| crystal | symmetry | case | functional | remark | surface energy [J m-2] |
|---|---|---|---|---|---|
| (001)-oriented CaInNSr surface | Cmcm, no. 63 | 14.8 Å film | HSE | doubtful: it includes the strain energy of another functional's geometry | 0.62 |
| (11-20)-oriented BaCu2In surface | R-3m, no. 166 | 4.5 Å film | r2SCAN+SOC | - | 0.77 |
| (010)-oriented Ba2O6SrTa surface | C2/m, no. 12 | 9.1 Å film | LDA | doubtful: it includes the strain energy of another functional's geometry | 1.14 |
| (010)-oriented Cl2CuLi4N surface | Immm, no. 71 | 14.7 Å film | LDA | - | 0.58 |
| (10-10)-oriented GaMg2 surface | R32, no. 155 | 7.7 Å film | MACE-MPA-0 (machine-learned potential) | - | 0.63 |
| ScNi4As2 | P42/mnm | (001) surface, 3.7 Å film | r²SCAN | - | 1.57 |
| MgScZr2 | P4mm | (110) surface, 11.1 Å film | GGA-PBEsol | - | 1.43 |
| NpTe | Pm-3m | (110) surface, 7.8 Å film | r²SCAN | doubtful: it includes the strain energy of another functional's geometry | 0.55 |
| (11-20)-oriented CoCu3Ni surface | R3m, no. 160 | 5.0 Å film | MACE-MPA-0 (machine-learned potential) | - | 1.88 |
| (100)-oriented As2In5Sb3 surface | Imm2, no. 44 | 9.0 Å film | HSE | doubtful: it includes the strain energy of another functional's geometry | 0.43 |
| (110)-oriented CoRh4 surface | I4/m, no. 87 | 8.3 Å film | HSE | doubtful: it includes the strain energy of another functional's geometry | 2.24 |
| (001)-oriented GeRuSi surface | P4/nmm, no. 129 | 10.7 Å film | BLYP | - | 0.56 |
| Mg5Ni | P4/mmm | (110) surface, 8.8 Å film | GGA-PBEsol | - | 0.93 |
| BaIrPtGa2 | P4/nmm | (100) surface, 4.4 Å film | r²SCAN | - | 0.98 |
| RbNaPb2As2 | P3m1 | (11-20) surface, 4.3 Å film | MS1 | doubtful: it includes the strain energy of another functional's geometry | 0.30 |
| (110)-oriented CoRhTi4 surface | P4/mmm, no. 123 | 8.5 Å film | r²SCAN | - | 2.19 |